| compound | system | method | remark | E(segregated) − E(most stable site in bulk CuAl2) [eV] |
|---|---|---|---|---|
| interstitial C at the asymmetric 31° grain boundary (-5 -3 4)/(-3 2 1) in θ-CuAl2 | site ranked 3 of 95 from the most stable by a learned potential, 0.91 solute atoms per nm² | DFT-r2SCAN | not checked against measurements | -0.39 |